DFT results

Within PBEsol, an Ag₇In₃(1 0 0) slab (C2/m, monoclinic) (14.6 Å film) is found to have an E_vac − E_F of 4.24 eV.